{"formula": "wurtzite Al0.75Sc0.25N with La on 8.33% of the cation sites", "case": "(0001) film at -1% biaxial strain, one quasi-random Al32Sc12La4N48 cell, single domain", "xc": "r²SCAN", "remark": "the same calculation in r2SCAN+rVV10 missed its lab check", "d33,f (clamped film, out-of-plane) [pm/V]": 8.15}
{"formula": "orthorhombic Pca2_1 ZrO2 with Y and Ti on 6.25% and 3.12% of the cation sites and compensating V_O on 1.56% of the O sites", "case": "stress-free, one quasi-random Zr29Y2TiO63 cell, single domain, axis 1 the long one and 3 along the polarization as counted from fluorite", "xc": "PBEsol", "remark": "not checked against measurements; functionals disagree widely", "film piezoelectric modulus d33,f under substrate clamping, along c [pm/V]": -3.81}
{"formula": "Si-substituted Pca2₁ Hf0.5Zr0.5O2, 9.38% of cation sites", "case": "stress-free, one quasi-random Zr15Hf14Si3O64 cell, single domain, axis 1 the long one and 3 along the polarization as counted from fluorite", "xc": "LDA", "remark": "not checked against measurements; functionals disagree widely", "film piezoelectric modulus d33,f under substrate clamping, along c [pm/V]": -4.91}
{"formula": "wurtzite Al0.75Sc0.25N with Y on 8.33% of the cation sites", "case": "(0001) film at -3% biaxial strain, one quasi-random Al32Sc12Y4N48 cell, single domain", "xc": "LDA", "remark": "the same calculation in r2SCAN+rVV10 missed its lab check", "d33,f (clamped film, out-of-plane) [pm/V]": 6.73}
{"formula": "wurtzite AlN co-doped with Ca (8.33% of cation sites) and Ti (8.33% of cation sites)", "case": "(0001) film at +1% biaxial strain, one quasi-random Al40Ca4Ti4N48 cell, single domain", "xc": "r²SCAN", "remark": "the same calculation in r2SCAN+rVV10 missed its lab check", "d33,f (clamped film, out-of-plane) [pm/V]": 6.79}
{"formula": "wurtzite AlN with Hf on 6.25% of the cation sites and compensating vacancies on 2.08% of the cation sites", "case": "(0001) film at -3% biaxial strain, one quasi-random Al44Hf3N48 cell, single domain", "xc": "r2SCAN+rVV10", "remark": "this method missed its lab check", "d33,f (clamped film, out-of-plane) [pm/V]": 2.65}
{"formula": "Sc-doped polar orthorhombic Hf0.5Zr0.5O2 (Pca2₁) with Sc on 12.5% of cation sites and charge-compensating vacancies on 3.12% of O sites", "case": "(111) film at +2% biaxial strain, one quasi-random Hf14Zr14Sc4O62 cell, single domain, axis 1 the long one and 3 along the polarization as counted from fluorite", "xc": "r2SCAN+rVV10", "remark": "not checked against measurements; the polar phase is strongly distorted; functionals disagree widely", "d33,f (clamped film, out-of-plane) [pm/V]": 8.93}
{"formula": "wurtzite-type AlN with indium substituted on 16.7% of the cation sites", "case": "(0001) film at 0% biaxial strain, one quasi-random Al40In8N48 cell, single domain", "xc": "LDA", "remark": "the same calculation in r2SCAN+rVV10 missed its lab check", "d33,f (clamped film, out-of-plane) [pm/V]": 4.10}
{"formula": "polar orthorhombic (Pca21) HfO2 with Ti on 6.25% of the cation sites", "case": "(111) film at +3% biaxial strain, one quasi-random Hf30Ti2O64 cell, single domain, axis 1 the long one and 3 along the polarization as counted from fluorite", "xc": "LDA", "remark": "not checked against measurements; linear only in small strains", "d33,f (clamped film, out-of-plane) [pm/V]": 1.44}
{"formula": "La-doped polar orthorhombic HfO2 (Pca2₁) with La on 6.25% of cation sites and charge-compensating vacancies on 1.56% of O sites", "case": "(111) film at +2% biaxial strain, one quasi-random Hf30La2O63 cell, single domain, axis 1 the long one and 3 along the polarization as counted from fluorite", "xc": "LDA", "remark": "not checked against measurements", "d33,f (clamped film, out-of-plane) [pm/V]": -0.60}
{"formula": "polar orthorhombic (Pca21) HfO2 with Ti on 12.5% of the cation sites", "case": "(111) film at 0% biaxial strain, one quasi-random Hf28Ti4O64 cell, single domain, axis 1 the long one and 3 along the polarization as counted from fluorite", "xc": "r²SCAN", "remark": "not checked against measurements", "d33,f (clamped film, out-of-plane) [pm/V]": -4.26}
{"formula": "wurtzite AlN co-doped with Ca (16.7% of cation sites) and Zr (16.7% of cation sites)", "case": "(0001) film at +1% biaxial strain, one quasi-random Al32Ca8Zr8N48 cell, single domain", "xc": "PBEsol", "remark": "the same calculation in r2SCAN+rVV10 missed its lab check", "d33,f (clamped film, out-of-plane) [pm/V]": 11.91}
{"formula": "polar orthorhombic (Pca21) Hf0.5Zr0.5O2 with Ba on 3.12% of the cation sites and compensating vacancies on 1.56% of the O sites", "case": "(001) film at -3% biaxial strain, one quasi-random Zr16Hf15BaO63 cell, single domain, axis 1 the long one and 3 along the polarization as counted from fluorite", "xc": "r2SCAN+rVV10", "remark": "not checked against measurements; functionals disagree widely", "d33,f (clamped film, out-of-plane) [pm/V]": -1.75}
{"formula": "polar orthorhombic (Pca21) Hf0.5Zr0.5O2 with W on 12.5% of the cation sites and compensating vacancies on 6.25% of the cation sites", "case": "stress-free, one quasi-random Zr14Hf12W4O64 cell, single domain, axis 1 the long one and 3 along the polarization as counted from fluorite", "xc": "r2SCAN+rVV10", "remark": "not checked against measurements; the polar phase is strongly distorted; functionals disagree widely", "film piezoelectric modulus d33,f under substrate clamping, along c [pm/V]": -3.72}
{"formula": "wurtzite GaN with Sc on 25% of the cation sites", "case": "(0001) film at +3% biaxial strain, one quasi-random Ga36Sc12N48 cell, single domain", "xc": "LDA", "remark": "the same calculation in r2SCAN+rVV10 missed its lab check", "d33,f (clamped film, out-of-plane) [pm/V]": 12.13}
{"formula": "polar orthorhombic (Pca21) Hf0.5Zr0.5O2 with Ce on 6.25% of the cation sites", "case": "(001) film at +2% biaxial strain, one quasi-random Hf15Zr15Ce2O64 cell, single domain, axis 1 the long one and 3 along the polarization as counted from fluorite", "xc": "r²SCAN", "remark": "not checked against measurements", "d33,f (clamped film, out-of-plane) [pm/V]": -6.31}